PBEsol + Boltzmann transport with a constant mean free path gives intermetallic Mg2Pd (Fd-3m) (structure optimized with r2SCAN) (remark: the same calculation in r2SCAN missed its lab check) an apparent carrier density 1/(e·abs(⟨RH⟩)) at 295 K of 4.92 ×10²² cm⁻³ and a μH/λ at 295 K (mean free path λ in nm) of 0.792 cm²/(V s).

HSE06 + Boltzmann transport with a constant mean free path gives Ta4Pd3Te16 (tantalum palladium telluride) (C2/m) (crystal structure from r²SCAN, cell edges b, c, a in order of increasing length) (remark: the same calculation in r2SCAN missed its lab check; without dispersion, so weakly bound layers or chains may lie too far apart; the mean Hall coefficient's sign depends on the scattering that is assumed; may not be converged; so anisotropic that a polycrystal's value can lie far from the mean) an apparent carrier density 1/(e·abs(⟨RH⟩)) at 295 K of 0.621 ×10²² cm⁻³ and a μH/λ at 295 K (mean free path λ in nm) of 1.99 cm²/(V s).